DFT results

| Crystal | Space group | Theory | Result | experiment |
|---|---|---|---|---|
| Ta3Ru8Al6Si (tantalum ruthenium aluminum silicide) | Cmmm | r²SCAN | density 10.03 g/cm³; energy above competing phases 53 meV/atom; states at Fermi level 0.43 per eV per atom | - |
| MgMoB4 (magnesium molybdenum boride) | Immm | r²SCAN | density 5.13 g/cm³; energy above competing phases -3 meV/atom; cohesive energy 5.70 eV/atom; states at Fermi level 0.22 per eV per atom | - |
| Ir-Pt compound IrPt | P4/nmm | revTPSS | density 22.15 g/cm³; states at Fermi level 0.99 per eV per atom | - |
| Al4CON2 | I-42m | r²SCAN | density 3.16 g/cm³; energy above competing phases 73 meV/atom; cohesive energy 5.80 eV/atom | - |
| Rh5Ge3 (rhodium germanide) | Pbam | r²SCAN | density 10.72 g/cm³; energy above competing phases 25 meV/atom; cohesive energy 5.33 eV/atom; states at Fermi level 0.61 per eV per atom | density 11 g/cm³ (calculated from X-ray cell) |
| orthorhombic lanthanum gallate | Pnma | r²SCAN+U | density 7.21 g/cm³; energy above competing phases -16 meV/atom | density 7.208 g/cm³ (perovskite, from unit-cell volume) |
| Th-Au-In compound Th2Au2In | P4/mbm | r²SCAN | density 12.58 g/cm³; energy above competing phases -18 meV/atom; cohesive energy 4.95 eV/atom; states at Fermi level 0.70 per eV per atom | - |
| Y-Ni-Zn compound YNi2Zn3 | P6/mmm | r²SCAN | density 7.35 g/cm³; energy above competing phases -13 meV/atom; cohesive energy 3.38 eV/atom; states at Fermi level 0.69 per eV per atom | - |
| MgNi4Th6N11 (magnesium nickel thorium nitride) | Immm | r²SCAN+rVV10 | density 10.28 g/cm³; energy above competing phases 52 meV/atom; cohesive energy 6.38 eV/atom; states at Fermi level 0.17 per eV per atom | - |
| Ba2NbAs3 (barium niobium arsenide) | Pnma | r²SCAN+rVV10 | density 5.21 g/cm³; energy above competing phases 24 meV/atom; cohesive energy 4.52 eV/atom | - |
| Ga2GeAs2 | R3m | r²SCAN | density 5.27 g/cm³; energy above competing phases 17 meV/atom; cohesive energy 3.41 eV/atom | - |
| Ba2SrB2N4 | Fd-3m | r²SCAN | density 4.41 g/cm³; energy above competing phases 16 meV/atom; cohesive energy 5.38 eV/atom | - |